TlMoOI4 (C2, No. 5) | r2SCAN+U+rVV10 | effective electron mass in the b direction 1.6 m0 | electron m* at 23° relative to [101] 6.0 m0 | electron m* at 9° relative to [10−1] 50 m0
TlMnRhSe3 (Cmcm) | DFT-HSE06 | computed direct band gap 0.58 eV | computed electronic band gap Eg with SOC included 0.50 eV
Nb4CuGaC2 (P-6m2) | DFT-r2SCAN | average volume per atom 14.2 Å^3/atom
Na2TlLaBr6 (R3, No. 146) | r2SCAN+rVV10 shifted to the HSE06 gap | direct-transition absorption onset at α = 1 × 10⁴ cm⁻¹ 4.97 eV | computed optical absorption onset relative to Eg 0.13 eV | direct-transition absorption onset at α = 10 × 10⁴ cm⁻¹ 5.57 eV | coefficient of direct absorption for 589 nm light 0.00 per μm | maximum theoretical PV efficiency for a 0.5-micrometer-thick absorber (direct absorption only) 0.0 %
CaCo3Rh4O12 (Im-3, No. 204) | r2SCAN+U | largest sphere-integrated spin magnetisation 1.77 μ_B
NiRuRh2 (Pmmm, No. 47) | DFT-r2SCAN | Ni 3d orbital occupancy per atom 8.8 | mean energy of the filled nickel 3d states measured from the Fermi level -1.94 eV | Ru 4d orbital occupancy per atom 7.1 | mean energy of the filled ruthenium 4d states measured from the Fermi level -3.24 eV | Rh 4d orbital occupancy per atom 8.2 | mean energy of the filled rhodium 4d states measured from the Fermi level -3.26 eV
Sc3AlN (Cmmm, No. 65) | DFT-r2SCAN | CIELAB lightness L* 75 | CIE a* -1 | b* value -2 | C*ab 2
Sc5RuAg4 (P4/mmm, No. 123) | DFT-r2SCAN | plasma energy 4.29 eV | root-mean-square Fermi velocity 4.71 ×10⁵ m/s | product of resistivity and mean free path 13.7 ×10⁻¹⁶ Ω m² | smallest intraband plasma frequency 4.29 eV | Drude plasma energy (maximum over directions) 4.30 eV | ρ × λ (best axis) 13.2 ×10⁻¹⁶ Ω m²
Na4CuAgP2 (C2/m) | DFT-r2SCAN | dNN(Cu–P) 2.23 Å | dNN(Ag–P) 2.43 Å | dNN(Na–P) 2.95 Å
K3Ca2PuO6 (C2/m, No. 12) | DFT-r2SCAN | electron density-of-states effective mass 29 m0 | effective density of states in the conduction band at 300 K 4e+21 per cm³ | gap to the next-higher conduction band in the same spin channel 0.37 eV | mh* 17 m0 | hole density-of-states effective mass 16 m0 | NV (300 K) 1.6e+21 per cm³
Mg4MnO5 (C2/m) | r2SCAN+U | E_f -2.81 eV/atom
Na3Cd2OsO6 (C2/m, No. 12) | DFT-HSE06 | computed band-gap energy 2.51 eV
Er4Po3S4 (C2/m) | r2SCAN+rVV10 | dNN(Er–S) 2.64 Å | distance between nearest polonium atoms 3.00 Å | dNN(Er–Po) 3.14 Å
Ni12SnGe3 (P4/mmm, No. 123) | DFT-r2SCAN | dNN(Ni–Ge) 2.48 Å | distance between nearest nickel atoms 2.49 Å | dNN(Ni–Sn) 2.53 Å
Bi2AsSe (R-3m, No. 166) | r2SCAN+rVV10 | computed electronic band gap Eg with SOC included 0.00 eV
Rb3MnGe2Br9 (P-3m1, No. 164) | r2SCAN+U+rVV10 | electron effective mass m* 0.34 m0
AgAu4Ga2 (C2/m) | DFT-r2SCAN | average QTAIM atomic volume of Ag 17.3 Å^3 | average QTAIM atomic volume of Au 20.6 Å^3 | average QTAIM atomic volume of Ga 13.0 Å^3
Ni3Zn2As (R-3m, No. 166) | DFT-r2SCAN | interband contribution to ε2 at 3 eV 12 | interband contribution to ε2 at 5 eV 10
open-framework Si (Si24) (Cmcm, No. 63) | r2SCAN shifted to the HSE06 gap | refractive index at 589 nm for light polarized along a 3.77 | RI at 589 nm (along b) 4.08 | nc(589 nm) 3.69 [experiment: Si (Fd-3m): refractive index = 3.42 (infrared); Si (phase not stated): refractive index = 3.418 (single crystal, at 299792 nm, at 1 THz, float-zone, high resistivity)]
Cu2VO5 (Pnnm, No. 58) | DFT-r2SCAN | net spin moment 0.00 μB/atom
HgReO4 (P2_1/c, No. 14) | r2SCAN+rVV10 | K/μ 2.21 | longitudinal sound velocity 2.35 km/s | transverse sound velocity 1.25 km/s | average sound velocity 1.40 km/s | Debye temperature 164 K | amorphous limit of the lattice thermal conductivity 0.42 W m⁻¹ K⁻¹
double perovskite NaNd2IrO6 | DFT-r2SCAN | elastic constant C44 69.0 GPa | elastic constant C55 46.7 GPa | elastic constant C66 70.0 GPa | elastic constant C15 4.5 GPa | elastic constant C25 -7.2 GPa | elastic constant C35 7.9 GPa
Li4CuTaO6 (C2, No. 5) | r2SCAN shifted to the HSE06 gap | direct-transition absorption onset at α = 1 × 10⁴ cm⁻¹ 2.98 eV | computed optical absorption onset relative to Eg 0.04 eV | direct-transition absorption onset at α = 10 × 10⁴ cm⁻¹ 3.06 eV | coefficient of direct absorption for 589 nm light 0.00 per μm | maximum theoretical PV efficiency for a 0.5-micrometer-thick absorber (direct absorption only) 4.4 %
ThBi2 (P4/nmm, No. 129) | r2SCAN+rVV10 | unscreened Drude plasma energy 4.61 eV | lowest of the three principal unscreened plasma energies 2.98 eV | solar-weighted absorptance of an optically thick sample 47 % | T_vis of a 10 nm film 22 % | average interband ε₂ between 800 and 2500 nm 20
Rb3TlZn2F8 (P-3m1, No. 164) | r2SCAN shifted to the HSE06 gap | n(0) 1.51 | electronic dielectric constant 2.29 | refractive index at a wavelength of 589 nm 1.53 | Δn (long-wavelength limit) 0.011 | birefringence (λ = 589 nm) 0.009 | constringence 39
MgZr5Sn3 (P6_3/mcm, No. 193) | DFT-r2SCAN | bulk modulus B 105 GPa
K2Cu2ThSe4 (C2/m, No. 12) | r2SCAN+rVV10 | average QTAIM atomic volume of K 21.3 Å^3 | average QTAIM atomic volume of Cu 14.6 Å^3 | average QTAIM atomic volume of Th 21.3 Å^3 | average QTAIM atomic volume of Se 33.6 Å^3
Mg5Au2Ge (Pbam, No. 55) | DFT-r2SCAN | E_f -0.40 eV/atom
La2BiAs3 (Imm2) | r2SCAN+rVV10 | a-axis electron effective mass 0.16 m0 | me*[001] 0.17 m0 | effective electron mass in the b direction 8.6 m0
NaNpF5 (C2/c) | r2SCAN shifted to the HSE06 gap | direct-transition absorption onset at α = 1 × 10⁴ cm⁻¹ 4.28 eV | computed optical absorption onset relative to Eg 0.22 eV | direct-transition absorption onset at α = 10 × 10⁴ cm⁻¹ 7.96 eV | coefficient of direct absorption for 589 nm light 0.00 per μm | maximum theoretical PV efficiency for a 0.5-micrometer-thick absorber (direct absorption only) 0.0 %
Y2HfInN (P4/mmm) | DFT-r2SCAN | electronic density of states at the Fermi level N(EF) 0.54 per eV per atom
SrMn(AsO4)2 (C2/m) | r2SCAN+U shifted to the HSE06 gap | refractive index at 589 nm in a direction 22° from the a axis 1.98 | RI at 589 nm (along b) 2.00 | refractive index n for 589 nm light polarised at 18° to the c axis 2.03